We ran r2SCAN on r2SCAN+rVV10 geometries on an N atom (in C11H24HfN3; bonded to 2 C and Hf; N-C 1.44 to 1.45 Å, N-Hf 2.01 Å) of reacted HfCp(NMe2)3 (turned into C11H24HfN3 (with H from the slab, on O)) on (001)-oriented anatase TiO$_2$ after surface hydroxylation (4.7 × 10¹⁴ terminal OH groups/cm²) (coverage 0.78 per nm²) (remark: the real surface's full reconstruction is left out; other products may be lower) and found that its ground-state QTAIM charge of N is -1.27 e, its Bader charge of N with the core hole (hole charge included) is -1.19 e and its increase in the adsorbate's Bader electron population with the core hole (an overestimate of the charge transfer) is 0.10.
When a surface N atom (bonded to 2 H and Si, and to Zr of the adsorbate; 0.1 Å above the adsorbate-free surface's top heavy atom; one of 2 alike) beside intact adsorbed ZrCl4 on Si(100)-(2×1), with one NH2 and one H on each dimer, and every NH2 on the same side of the row (coverage 0.85 per nm²) is calculated with r2SCAN on r2SCAN+rVV10 geometries, the ground-state QTAIM charge of N is -1.61 e and the Bader charge of N with the core hole (hole charge included) is -1.51 e.
We ran r2SCAN on r2SCAN+rVV10 geometries on an N atom (bonded to 2 H, and to Ti of the surface) of intact adsorbed NH2 on pristine TiN (100) facet (coverage 0.86 per nm²) (remark: the hole is probably overscreened in this small cell) and found that its Bader charge of N with the core hole (hole charge included) is -1.35 e and its increase in the adsorbate's Bader electron population with the core hole (an overestimate of the charge transfer) is 0.46.
When an N atom (bonded to 2 C and Hf, and to Hf of the surface) of intact adsorbed Hf(NMe2)4 on amorphous HfO$_2$ surface at a coverage of 6.7 OH per nm² (coverage 0.84 per nm²) is calculated with r2SCAN on r2SCAN+rVV10 geometries (remark: one small patch, and a learned potential made the glass; at best metastable, as a reacted form is lower; a bond of the surface opens), the ground-state QTAIM charge of N is -1.31 e, the Bader charge of N with the core hole (hole charge included) is -1.21 e and the increase in the adsorbate's Bader electron population with the core hole (an overestimate of the charge transfer) is 0.16.
When an N atom (in C11H24HfN3, which has no bond to the surface; bonded to H, 2 C and Hf) of reacted HfCp(NMe2)3 (turned into C11H24HfN3 (with H from the slab, with no bond to the surface)) on Ru(0001) surface with a monolayer of hydrogen adsorbed at fcc hollow sites (coverage 0.99 per nm²) is calculated with r2SCAN on r2SCAN+rVV10 geometries (remark: other products may be lower; the hole is probably overscreened in this small cell; a charge-transfer final state, so the main line may lie higher), the Bader charge of N with the core hole (hole charge included) is -1.24 e and the increase in the adsorbate's Bader electron population with the core hole (an overestimate of the charge transfer) is 0.50.
When the $\mathrm{H_{i}}$–$\mathrm{Ti_{Si}}$ center in beta-Si$_3$N$_4$ (space group No. 176) (charge +1) is calculated with DFT-r2SCAN, the Bader effective charge of an individual N atom at a distance of 1.1 Å from the defect center is -1.98 e, the Bader effective charge of an individual N atom at a distance of 1.9 Å from the defect center is -2.03 e, the Bader effective charge of an individual N atom at a distance of 2.3 Å from the defect center is -2.02 e, the Bader effective charge of an individual N atom at a distance of 2.4 Å from the defect center is -2.27 e, the avg. Bader charge (3 Si sites, 2.5 Å from defect center) is 3.08 e and the Bader charge of one N atom 2.8 Å from the defect center (lower value of the 2 types at that distance) is -2.31 e.
When interstitial N at the (111) extrinsic stacking fault in cubic Cu (space group No. 225) is calculated with DFT-r2SCAN, the net atomic charge of N from Bader analysis, lowest-energy site in the fault is -1.25 e, the d$_{min}$(N–X) at the minimum-energy site in the fault, X = any neighbouring atom is 1.912 Å, the Bader charge of N far from the fault is -1.26 e, the shortest bond length of N in the bulk-like region away from the fault is 1.913 Å and the ΔV$_{rel}$ at a site remote from the fault plane is 9.9 Å^3.
When an N atom (bonded to 2 C and Hf, and to Ta of the surface; one of 3 alike) of intact adsorbed HfCp(NMe2)3 on distorted, bare (100) slab of cubic TaN (coverage 0.65 per nm²) is calculated with r2SCAN on r2SCAN+rVV10 geometries (remark: the thin slab distorts; the surface is metastable, as it has a lower form; a bond of the surface opens), the ground-state QTAIM charge of N is -1.26 e, the Bader charge of N with the core hole (hole charge included) is -1.20 e, the increase in the adsorbate's Bader electron population with the core hole (an overestimate of the charge transfer) is 0.57 and the range (max − min) of N 1s shifts over like atoms in the initial-state approximation is 0.36 eV.
We ran r2SCAN on r2SCAN+rVV10 geometries on an N atom (in C6H19N3Si; bonded to H, 2 C and Si) of reacted SiH(NMe2)3 (rearranged) on (2×2) phase of fcc-site O on Ir(111) at 1/4 ML coverage (coverage 0.98 per nm²) (remark: other products may be lower; the hole is probably overscreened in this small cell) and found that its Bader charge of N with the core hole (hole charge included) is -1.31 e and its increase in the adsorbate's Bader electron population with the core hole (an overestimate of the charge transfer) is 0.49.
We ran r2SCAN on r2SCAN+rVV10 geometries on an N atom (in F2N; bonded to 2 F, and to Ge of the surface) of reacted NF3 (split into F2N (on Ge) and F (on Si)) on Si0.5Ge0.5(100)-(2×1), with one H on each dimer atom (coverage 0.82 per nm²) (remark: one random arrangement of the alloy; other products may be lower) and found that its ground-state QTAIM charge of N is 0.17 e.
We ran DFT-r2SCAN on an N atom (bonded to 5 Ti at 2.02 to 2.13 Å; 2.7 Å from the defect's centre; 2.3 Å into the electrode from the electrode's outer plane) at Si on Ti's site (0.4 Å outside the electrode's outer plane) in a stack of monoclinic HfO$_2$(010) sandwiched between TiN(001) electrodes with an excess of 3.7 O atoms/nm² (remark: one small model of the interface) and found that its ground-state QTAIM charge of N is -1.71 e.
When the $\mathrm{Si_{Al}}$ defect in w-AlN (charge +1) is calculated with DFT-r2SCAN, the avg. Bader charge (4 N sites, 1.8 Å from defect center) is -2.38 e, the avg. Bader charge (12 Al sites, 3.1 Å from defect center) is 2.40 e and the Bader effective charge of an individual N atom at a distance of 3.1 Å from the defect center is -2.39 e.
When interstitial N in wurtzite ZnO (space group P63mc) (charge +3, atom: N with 2 O at 1.28 Å, part of the defect) is calculated with DFT-r2SCAN (remark: metastable, as the same atoms form a lower defect), the N Bader charge q (ground state) is 0.51 e.
We ran r2SCAN on r2SCAN+rVV10 geometries on an N atom (bonded to H and 2 C) of gaseous N,N'-di-tert-butylacetamidine (HtBu-amd) (isolated molecule) and found that its ground-state QTAIM charge of N is -1.27 e and its Bader charge of N with the core hole (hole charge included) is -1.20 e.
When an N atom (bonded to 2 C and Y; one of 6 alike) of gaseous tris(N,N'-diisopropylformamidinato)yttrium (Y(iPr-fmd)3) (isolated molecule) is calculated with r2SCAN on r2SCAN+rVV10 geometries, the ground-state QTAIM charge of N is -1.42 e and the Bader charge of N with the core hole (hole charge included) is -1.25 e.
We ran DFT-r2SCAN on interstitial N in Al (space group Fm-3m) (most stable site, N next to 4 Al) and found that its Bader charge on N is -2.45 e and its V$_{Bader}$(N) is 14.9 Å^3.
When an N atom (bonded to 1 Al at 1.83 Å and 4 Ta at 2.13 to 2.16 Å; bonded to the added Al; 1.5 Å into the electrode from the electrode's outer plane) at Al on Ta's site (0.3 Å outside the electrode's outer plane) in a stack of amorphous Al2O3 between TaN(001) electrodes with 4.8 more O per nm² is calculated with DFT-r2SCAN (remark: one small model of the interface; the stack has a lower, rebuilt form), the ground-state QTAIM charge of N is -1.82 e.
When an N atom (in C4H13N2Zr; bonded to 2 C and Zr; one of 2 alike) of the adsorbed product of the step O-Zr(NMe2)3* → O-ZrH(NMe2)2* + MeN=CH2 (earlier: Zr(NMe2)4 binds at O-H and loses NMe2 as HNMe2) on (101) surface of α-cristobalite SiO$_2$ with a single-silanol density of 4.9 nm⁻² (coverage 0.61 per nm²) is calculated with r2SCAN on r2SCAN+rVV10 geometries (remark: the product may have lower forms), the ground-state QTAIM charge of N is -1.28 e, the Bader charge of N with the core hole (hole charge included) is -1.20 e, the increase in the adsorbate's Bader electron population with the core hole (an overestimate of the charge transfer) is 0.13 and the range (max − min) of N 1s shifts over like atoms in the initial-state approximation is 0.18 eV.
We ran r2SCAN on r2SCAN+rVV10 geometries on an N atom (bonded to 2 N, and to Si of the surface) of intact adsorbed benzotriazole on bare NiSi(010), in the setting Pnma, whose b is the shortest axis (coverage 0.89 per nm²) (remark: the thin slab distorts; the surface is metastable, as it has a lower form) and found that its ground-state QTAIM charge of N is -0.66 e, its Bader charge of N with the core hole (hole charge included) is -0.67 e and its increase in the adsorbate's Bader electron population with the core hole (an overestimate of the charge transfer) is 0.64.
When an N atom (bonded to H and 2 C, and to Si of the surface) of intact adsorbed HNMe2 on clean CoSi$_2$(111) with the surface stacking sequence Si/Co/Si (coverage 0.91 per nm²) is calculated with r2SCAN on r2SCAN+rVV10 geometries, the ground-state QTAIM charge of N is -1.35 e, the Bader charge of N with the core hole (hole charge included) is -1.30 e and the increase in the adsorbate's Bader electron population with the core hole (an overestimate of the charge transfer) is 0.34.
When the $\mathrm{V_{O}}$–$\mathrm{V_{O}}$ center in sinoite (Si$_2$N$_2$O) (charge 0, atom: N with 3 Si at 1.74 to 1.76 Å, 2.6 Å from the defect) is calculated with DFT-r2SCAN (remark: the vacancy's electrons may be shared out unevenly), the N Bader charge q (ground state) is -2.29 e and the Δq$_{Bader}$(N) relative to the pristine bulk is 0.02 e.
We ran r2SCAN on r2SCAN+rVV10 geometries on an N atom (in C2H6N; bonded to 2 C, and to Ga of the surface) of the adsorbed product of the step SiMe3(NMe2) → SiMe3* + NMe2* on pristine GaN (10-10) facet (coverage 1.01 per nm²) (remark: the product may have lower forms) and found that its ground-state QTAIM charge of N is -1.28 e, its Bader charge of N with the core hole (hole charge included) is -1.19 e and its increase in the adsorbate's Bader electron population with the core hole (an overestimate of the charge transfer) is 0.29.
We ran r2SCAN on r2SCAN+rVV10 geometries on an N atom (bonded to 2 C and Sn) of intact adsorbed Sn(NMe2)4 on amorphous InGaZnO$_4$ surface at a coverage of 6.9 OH per nm² (coverage 0.86 per nm²) (remark: one small patch, and a learned potential made the glass; the surface is metastable, as it has a lower form; at best metastable, as a reacted form is lower) and found that its ground-state QTAIM charge of N is -1.29 e, its Bader charge of N with the core hole (hole charge included) is -1.20 e and its increase in the adsorbate's Bader electron population with the core hole (an overestimate of the charge transfer) is 0.16.
When an N atom (bonded to 2 H, and to 2 Rh of the surface) of intact adsorbed NH2 on bare Rh(111) surface (coverage 1.01 per nm²) is calculated with r2SCAN on r2SCAN+rVV10 geometries, the ground-state QTAIM charge of N is -1.09 e, the Bader charge of N with the core hole (hole charge included) is -1.20 e and the increase in the adsorbate's Bader electron population with the core hole (an overestimate of the charge transfer) is 0.67.
We ran DFT-r2SCAN on an N atom (bonded to 4 Ti at 1.98 to 2.18 Å; 2.2 Å from the defect's centre; in the electrode's outer plane) at a Ti vacancy (in the electrode's outer plane) in a stack of monoclinic ZrO$_2$(010) sandwiched between TiN(001) electrodes with an excess of 5.5 O atoms/nm² (remark: one small model of the interface; includes a wider rearrangement of the stack; atoms move off their sites) and found that its ground-state QTAIM charge of N is -1.57 e.
When N trapped at a vacancy of Ir in IrSi (space group Pnma) (N next to 3 Si and 1 Ir) is calculated with DFT-r2SCAN, the Bader charge on N is -2.07 e and the V$_{Bader}$(N) is 12.5 Å^3.
When an N atom (bonded to 6 Ti at 2.10 to 2.12 Å; 4.3 Å into the electrode from the electrode's outer plane) in a stack of amorphous Al2O3 between TiN(001) electrodes with 5.2 more O per nm² is calculated with DFT-r2SCAN (remark: one small model of the interface; the stack has a lower, rebuilt form), the ground-state QTAIM charge of N is -1.85 e.
We ran r2SCAN on r2SCAN+rVV10 geometries on an N atom (bonded to 2 H and C, and to Al of the surface) of intact adsorbed aniline on pristine NiAl (110) facet (coverage 1.08 per nm²) and found that its ground-state QTAIM charge of N is -1.39 e, its Bader charge of N with the core hole (hole charge included) is -1.40 e and its increase in the adsorbate's Bader electron population with the core hole (an overestimate of the charge transfer) is 0.38.
When an N atom (in N2; bonded to N, and to 3 W of the surface; one of 2 alike) of reacted N2O (split into N2 (on W) and O (on W)) on bare W(110) surface (coverage 0.88 per nm²) is calculated with r2SCAN on r2SCAN+rVV10 geometries (remark: other products may be lower), the ground-state QTAIM charge of N is -0.78 e, the Bader charge of N with the core hole (hole charge included) is -0.87 e, the increase in the adsorbate's Bader electron population with the core hole (an overestimate of the charge transfer) is 0.92 and the range (max − min) of N 1s shifts over like atoms in the initial-state approximation is 0.16 eV.
We ran r2SCAN on r2SCAN+rVV10 geometries on an N atom (bonded to 2 C and Si, and to Al of the surface; one of 2 alike) of intact adsorbed SiH2(NEt2)2 on bare (0001) surface of α-Al$_2$O$_3$ (coverage 0.73 per nm²) (remark: partly dissociated, with a bond stretched by over 18%) and found that its ground-state QTAIM charge of N is -1.55 e, its Bader charge of N with the core hole (hole charge included) is -1.34 e, its increase in the adsorbate's Bader electron population with the core hole (an overestimate of the charge transfer) is 0.14 and its range (max − min) of N 1s shifts over like atoms in the initial-state approximation is 0.15 eV.
When an N atom (in C2H6N; bonded to 2 C, and to In of the surface) of the adsorbed product of the step Hf(NMe2)4 → Hf(NMe2)3* + NMe2* on bare InP(110) (coverage 0.68 per nm²) is calculated with r2SCAN on r2SCAN+rVV10 geometries (remark: the product may have lower forms), the ground-state QTAIM charge of N is -1.24 e, the Bader charge of N with the core hole (hole charge included) is -1.18 e and the increase in the adsorbate's Bader electron population with the core hole (an overestimate of the charge transfer) is 0.32.
We ran r2SCAN on r2SCAN+rVV10 geometries on an N atom (bonded to 2 C and Si, and to Ti of the surface) of intact adsorbed SiMe2(NMe2)2 on bare C54-TiSi2(001) (coverage 0.64 per nm²) (remark: the thin slab distorts; the surface is metastable, as it has a lower form; the hole is probably overscreened in this small cell) and found that its Bader charge of N with the core hole (hole charge included) is -1.30 e and its increase in the adsorbate's Bader electron population with the core hole (an overestimate of the charge transfer) is 0.31.